First-principles data

Q: What does r²SCAN give for NbAlB in Cmcm?
A: The compression modulus is 192 GPa.

Task: estimate the r2SCAN+rVV10 result for Mg5Sc10HfZrTe21Se3 in P3m1 (no spin).
Answer: density ρ 4.96 g/cm³ and cohesive energy per atom 4.33 eV/atom

Q: What does r2SCAN+rVV10 give for Pt3SnBi2 in P63/mmc?
A: The cell volume per atom is 21.8 Å3/atom.

Q: What does r²SCAN give for Lu3Mg2GaGe2O12 in I41/acd?
A: The calculated E_g is 3.81 eV.

Q: What does PBEsol, harmonic give for Ti3Si2 in P63/mmc?
A: The lowest Γ-point optical phonon frequency (PBEsol, negative if imaginary) is 99 cm^-1, the ω_max(Γ) (PBEsol, no NAC) is 479 cm^-1, the lowest phonon frequency at cell-doubling q-points (PBEsol, negative if imaginary) is 63 cm^-1, the largest imaginary phonon frequency from PBEsol (shown as negative, 0 if none) is 0 cm^-1, the ω_max (PBEsol phonons) is 479 cm^-1 and the mean vibrational frequency calculated with the PBEsol functional is 267 cm^-1.

Task: estimate the r2SCAN+rVV10 result for CoGa2 in Fddd.
Answer: density ρ 8.40 g/cm³, E_hull (compound itself excluded from the hull) 144 meV atom⁻¹, cohesive energy per atom 3.75 eV/atom and DOS(E_F) 0.16 per eV per atom

Task: estimate the HSE result for BaSi4O9 in Ama2 (carriers: electrons).
Answer: effective mass m* of electrons along the axis of smallest mass from the HSE06 hybrid functional 0.50 m0, effective mass m* of electrons along the axis of largest mass from the HSE06 hybrid functional 0.52 m0, assured conduction-band density of states effective mass at the HSE06 level 0.50 m0, HSE06 Fermi surface complexity factor for electrons 1, assured n-type complexity factor calculated with the HSE06 hybrid functional 1 and smallest HSE06 direct gap between the first and second conduction bands near the band edge 1.15 eV

Task: estimate the r²SCAN result for Li6MgZnP in P3m1.
Answer: net spin moment 0.00 Bohr magnetons per atom

Q: What does r²SCAN give for La2UO6 in C2/m?
A: The calculated E_g is 2.13 eV.

Task: estimate the r2SCANh result for Mg16TcAs7N24 in P1.
Answer: calculated band gap including spin-orbit coupling 1.86 eV, density ρ 3.88 g/cm³ and E_hull (compound itself excluded from the hull) 70 meV atom⁻¹

Q: What does HSE give for Ni7PtGa16S32 in Cm?
A: The calculated E_g is 1.08 eV.

Task: estimate the r2SCAN+rVV10 result for CsSr4N8 in Fmmm.
Answer: average surface energy γ_avg of the Wulff particle 0.34 J/m^2, fractional area of the dominant set of symmetry-equivalent faces on the Wulff polyhedron 53 %, flatness of the equilibrium crystal shape 1.97, elongation of the crystal's equilibrium form 1.4 and formation energy of a 5-nanometer particle -0.560 eV/atom

Q: What does r2SCAN+rVV10 give for a neutral Ag vacancy in CsAgHfTeSe2 in Cmcm (Ag-rich)?
A: The formation energy is -0.31 eV.

Task: estimate the r2SCAN+rVV10 result for BiIn2O3F3 in P2/c.
Answer: cell volume per atom 13.7 Å3/atom

Task: estimate the r2SCAN+rVV10 result for LaCuTe2 in R-3m.
Answer: cell volume per atom 40.2 Å3/atom

Task: estimate the r²SCAN result for BaGe (barium monogermanide) in P212121.
Answer: enthalpy of formation -0.67 eV/atom

Q: What does r²SCAN give for the LiCu2NbS4 (10-11) surface in P31?
A: The surface formation energy is 0.38 J/m^2.

Q: What does r²SCAN give for BeTiN2 in P3m1?
A: The calculated E_g is 1.47 eV.

Q: What does r²SCAN give for the V5S4 (100) surface in I4/m?
A: The non-dissociative N2 adsorption energy with the r2SCAN functional is -0.73 eV.

Q: What does r²SCAN give for MnFe in Pm-3m?
A: The enthalpy of formation is 0.13 eV/atom.

Q: What does r2SCAN+rVV10 give for AlAsO4 in R-3?
A: The electron density-of-states effective mass is 0.46 m0, the valence-band DOS effective mass is 11.49 m0, the minimum energy separation to the next conduction band for states near the CBM is 1.80 eV, the m*_e along the lightest axis is 0.45 m0, the heaviest principal electron mass is 0.53 m0 and the abs(E_c↑ − E_c↓) is 0.00 eV.

Q: What does r²SCAN give for CeYN2 in R-3m?
A: The enthalpy of formation is -1.82 eV/atom.

Q: What does r2SCAN+rVV10 give for the AuRhS2 (11-20) surface in R3m?
A: The surface formation energy is 0.80 J/m^2.

Q: What does r²SCAN give for Sr7NdAl4Ta4O24 in P-43m?
A: The enthalpy of formation is -3.34 eV/atom.